| Compound | Space group | Functional | Result | measured |
|---|---|---|---|---|
| PtSnSr | #62 | DFT (r2SCAN) | total magnetic moment per atom 0.00 μB per atom | - |
| MgN5ScTa2 | #8 | r2SCAN+rVV10 | total magnetic moment per atom 0.00 μB per atom | - |
| NaH2BCO5 | #4 | DD-r2SCANH | calculated energy gap 10.72 eV | - |
| MnO | #205 | r2SCAN+U | calculated density 4.89 g cm⁻³ | MnO (manganosite, Fm-3m): density 5.4 g/cm³ |
| TlLaSe2 | R-3m | hybrid DFT (HSE06) | calculated energy gap 2.08 eV | - |
| Zr6Sn2Si | P-62m | DFT (r2SCAN) | calculated density 6.84 g cm⁻³; decomposition energy (negative if stable) -27 meV atom⁻¹; cohesive energy per atom 5.71 eV atom⁻¹; N(EF) 0.37 per eV per atom | - |
| K9O9Rh2 | #12 | DFT (r2SCAN) | max. atomic moment 1.30 μB; saturation magnetisation μ_0M_s 0.00 T; min(E_non-FM) − EFM -25 meV per magnetic atom | - |
| Ag2PdTi6 | #139 | DFT (r2SCAN) | shear modulus μ 54 GPa; Young's modulus 143 GPa | - |